compound; system; theory; remark; result
Ir in place of one Ti atom 3.8 Å below the Si/Ti-terminated Ti5Si3(0001) surface; -; rev-vdW-DF2; -; "Δz of Ir from the topmost clean-surface atoms (positive outward) -3.84 angstrom; shift of Ir from its lattice site 0.01 angstrom; r(Ir–nearest Si) 2.55 angstrom; r(Ir–nearest Ti) 2.58 angstrom; Bader charge of the iridium atom -1.51 e; largest shift in a host atom's position 0.09 angstrom"
Ir in place of one Ti atom 0.2 Å below the TiN(100) surface; -; rev-vdW-DF2; -; "Δz of Ir from the topmost clean-surface atoms (positive outward) 0.07 angstrom; shift of Ir from its lattice site 0.24 angstrom; r(Ir–nearest N) 2.16 angstrom; r(Ir–nearest Ti) 2.99 angstrom; Bader charge of the iridium atom 0.48 e; largest shift in a host atom's position 0.25 angstrom"
Si-terminated (021) surface of C49-TiSi2 containing one Ir-on-Ti point defect at a depth of 4.5 Å; cell axes ordered a < c < b; rev-vdW-DF2; the real surface would probably be partly covered by its own adatoms; "Δz of Ir from the topmost clean-surface atoms (positive outward) -4.42 angstrom; shift of Ir from its lattice site 0.35 angstrom; r(Ir–nearest Si) 2.45 angstrom; Bader charge of the iridium atom -1.31 e; largest shift in a host atom's position 0.12 angstrom"